IrPtZnGa (F4̄3m)
functional: r²SCAN
mean Bader charge (Ir): -0.79 e
mean Bader charge (Pt): -0.78 e
mean Bader charge (Zn): 0.68 e
mean Bader charge (Ga): 0.89 e

Cr₂TaS₆ (C2/m)
functional: r2SCAN+rVV10
mean Bader charge (Cr): 1.37 e
mean Bader charge (Ta): 2.16 e
mean Bader charge (S): -0.82 e

Y4PdAl12 (Im-3m)
functional: r²SCAN
mean Bader charge (Y): 1.38 e
mean Bader charge (Pd): -2.94 e
mean Bader charge (Al): -0.22 e

Ag₃AlTe₄ (I4̄2m)
functional: r2SCAN+rVV10
mean Bader charge (Ag): 0.14 e
mean Bader charge (Al): 1.97 e
mean Bader charge (Te): -0.59 e

Cs₂SnO₂ (P2₁2₁2₁)
functional: r2SCAN+rVV10
mean Bader charge (Cs): 0.79 e
mean Bader charge (Sn): 1.17 e
mean Bader charge (O): -1.37 e

CsBiMgSe₃ (P2₁/m)
functional: r2SCAN+rVV10
mean Bader charge (Cs): 0.81 e
mean Bader charge (Bi): 1.15 e
mean Bader charge (Mg): 1.64 e
mean Bader charge (Se): -1.20 e

PrZn₅ (P6/mmm)
functional: r²SCAN
mean Bader charge (Pr): 1.42 e
mean Bader charge (Zn): -0.28 e

C₂₂H₁₀F₈ (P2₁/c)
functional: r2SCAN+rVV10
mean Bader charge (C): 0.22 e
mean Bader charge (H): 0.06 e
mean Bader charge (F): -0.67 e